Calculated properties

rev-vdW-DF2 predicts that an ordered monolayer of the carboxylic acid C12H24O2 (R-COOH → RCOO* + ½ H2, R = undecyl) on Ag(111) (clean surface) (3.97 molecules/nm², 2 per cell) (remark: not checked against measurements) has a monolayer formation energy per molecule from the uncoated substrate and the vapor (negative values favorable) of -1.06 eV, an energy change per unit area on reaction of the gas with the uncoated surface (negative if energy is released) of -4.2 eV/nm² and a surface work function prior to functionalisation of 4.78 eV. r²SCAN+rVV10 on rev-vdW-DF2 geometries predicts that an ordered monolayer of the carboxylic acid C3H6O2 (R-COOH → RCOO* + H*, R = ethyl, H* on a surface anion) on adsorbate-free rutile-type TiO₂(110) (2.61 molecules/nm², 1 per cell) (remark: not checked against measurements; sensitive to the slab's thickness) has a monolayer formation energy per molecule from the uncoated substrate and the vapor (negative values favorable) of -2.09 eV. r²SCAN+rVV10 on rev-vdW-DF2 geometries predicts that an ordered monolayer of the thiol C10H5F17S (R-SH → RS* + ½ H2, R = 1H,1H,2H,2H-perfluorodecyl) on bare Re(0001) (3.81 molecules per nm², 1 per cell) (remark: not checked against measurements) has a monolayer formation energy per molecule from the uncoated substrate and the vapor (negative values favorable) of -3.09 eV and a surface work function prior to functionalisation of 5.19 eV. r²SCAN+rVV10 on rev-vdW-DF2 geometries gives an ordered monolayer of the phosphonic acid C4H11O3P (R-PO(OH)2 → RPO3H* + ½ H2, R = butyl) on Al(111) (clean surface) (4.15 molecules/nm², 2 per cell) (remark: not checked against measurements; a thicker slab binds a little more weakly) a monolayer formation energy per molecule from the uncoated substrate and the vapor (negative values favorable) of -2.77 eV. BEEF-vdW on rev-vdW-DF2 geometries predicts that an ordered monolayer of the phosphonic acid C8H19O3P (R-PO(OH)2 → RPO3H* + ½ H2, R = octyl) on Ti(0001) (clean surface) (3.85 molecules/nm², 2 per cell) (remark: not checked against measurements; r2SCAN+rVV10's magnetism here may be an artefact; a packing with broken molecules is lower, so the layer may not last; without spin, though the layer may be magnetic) has a monolayer formation energy per molecule from the uncoated substrate and the vapor (negative values favorable) of -3.84 eV. r²SCAN+rVV10 on rev-vdW-DF2 geometries predicts that an ordered monolayer of the carboxylic acid C11H5F17O2 (R-COOH → RCOO* + ½ H2, R = 1H,1H,2H,2H-perfluorodecyl) on bare Nb(110) (2.61 molecules per nm², 1 per cell) (remark: not checked against measurements; a carboxylate has bent over, and binds through its carbon too) has a monolayer formation energy per molecule from the uncoated substrate and the vapor (negative values favorable) of -4.25 eV. optB88-vdW on rev-vdW-DF2 geometries gives an ordered monolayer of the sulfonic acid C4H10O3S (R-SO3H → RSO3* + H*, R = butyl, H* on a surface anion) on adsorbate-free rutile-type SnO₂(110) (4.66 molecules/nm², 2 per cell) (remark: not checked against measurements; sensitive to the slab's thickness; not every molecule is bonded to the surface) a monolayer formation energy per molecule from the uncoated substrate and the vapor (negative values favorable) of -2.59 eV. BEEF-vdW on rev-vdW-DF2 geometries predicts that an ordered monolayer of the phosphonic acid C8H19O3P (R-PO(OH)2 → RPO3H* + H*, R = octyl, H* on a surface anion) on bare hexagonal La2O3(0001) (4.99 molecules per nm², 2 per cell) (remark: not checked against measurements; protons moved, so the layer isn't quite the equation's product; includes a rearrangement of the surface) has a monolayer formation energy per molecule from the uncoated substrate and the vapor (negative values favorable) of -2.17 eV. optB88-vdW on rev-vdW-DF2 geometries predicts that an ordered monolayer of the alkene C9H10 (Si-H* + R-CH=CH2 → Si-CH2CH2R*, R = benzyl) on Si(111), with one H on each top Si atom (3.91 molecules per nm², 2 per cell) (remark: not checked against measurements) has a monolayer formation energy per molecule from the uncoated substrate and the vapor (negative values favorable) of -1.99 eV. BEEF-vdW on rev-vdW-DF2 geometries predicts that an ordered monolayer of the phosphonic acid C6H6F9O3P (R-PO(OH)2 → RPO3H* + ½ H2, R = 1H,1H,2H,2H-perfluorohexyl) on Ta(110) (clean surface) (2.61 molecules/nm², 1 per cell) (remark: not checked against measurements) has a monolayer formation energy per molecule from the uncoated substrate and the vapor (negative values favorable) of -3.12 eV and a surface work function prior to functionalisation of 5.01 eV. r²SCAN+rVV10 on rev-vdW-DF2 geometries predicts that an ordered monolayer of the phosphonic acid C12H11O3P (R-PO(OH)2 → RPO3H* + ½ H2, R = biphenyl-4-yl) on Ir(111) (clean surface) (3.93 molecules/nm², 2 per cell) (remark: not checked against measurements; a thicker slab probably binds a little more strongly) has a monolayer formation energy per molecule from the uncoated substrate and the vapor (negative values favorable) of -2.35 eV. BEEF-vdW on rev-vdW-DF2 geometries predicts that an ordered monolayer of the carboxylic acid C19H38O2 (R-COOH → RCOO* + ½ H2, R = octadecyl) on bare RuAl(110) (5.32 molecules per nm², 2 per cell) (remark: not checked against measurements; r2SCAN+rVV10's magnetism here may be an artefact) has a monolayer formation energy per molecule from the uncoated substrate and the vapor (negative values favorable) of -2.10 eV and a surface work function prior to functionalisation of 4.91 eV.